According to band alignment (HSE06, as a correction to r²SCAN), orthorhombic Hf₂O₆Th(201) surface in Pnma, no. 62 (against: GaN) (remark: about 0.7 eV less on a face of like energy) has a ΔEc relative to GaN (HSE06) of 2.57 eV.

According to band alignment (HSE06, as a correction to r²SCAN+rVV10), monoclinic GaLa₂N₃(010) surface in C2/c, no. 15 (against: GaN) (remark: about 1.5 eV less on a face of like energy) has a ΔEc relative to GaN (HSE06) of 3.05 eV.